DFT results

[PBEsol+DMFT] Mg4MnSe2Te3 in Imm2, constrained to the Cd4MnSe2Te3 lattice: long-time d-shell moment in the paramagnet (maximum over sites) = 4.842 μ_B, maximum instantaneous local moment of a d shell = 4.859 μ_B
[MEAM (force field)] FePd in I4_1/amd, (001) plane strained biaxially by +1%, remaining dimensions unchanged (remark: without LO-TO splitting): maximum zone-center phonon frequency (no LO-TO splitting) = 196 cm-1
[TPSS] Ba3Ca in P4/mmm, on the lattice of Ba3Sr: calculated band gap = 0.00 eV
[HSE06] ordered Sc0.625In0.375N in R-3m: me* = 0.59 m₀
[r²SCAN] ZrCo2As2 in I4/mmm: D_calc = 8.204 g/cc, average nearest-neighbour interatomic distance = 2.417 Å, cell parameter a = 3.838 Å, c = 9.866 Å, mean distance d_avg of the 5 nearest atoms from the As site = 2.318 Å
[PET-OMat-S (machine-learned potential)] Cs2Mg2SbBi in P4mm: stiffness matrix element C44 = 8.91 GPa, polycrystalline Poisson's ratio ν (Hill average) = 0.214, isotropic aggregate VP = 2.542 km/s, polycrystalline transverse sound velocity = 1.534 km/s, Debye characteristic temperature from elastic data = 149.2 K
[HSE06] CdHgZn2Te4 in P-42m: calculated lowest direct bandgap = 1.247 eV
[PET-OMAD-S (machine-learned potential)] CuAu-ordered GaAlN2 in P-4m2, +1.12% shear strain between [100] and [001]: softest optical mode frequency at q = 0 (negative if unstable) = 245.4 cm-1, isotropic average of the lattice thermal conductivity tensor at 300 K = 127.0 W m-1 K-1, lattice contribution to the thermal conductivity normal to the c axis at 300 K = 137.3 W m-1 K-1, κph ∥ c at 300 K = 106.3 W m-1 K-1, isotopically pure lattice thermal conductivity κ_pure at 300 K, averaged over x, y and z = 135.4 W m-1 K-1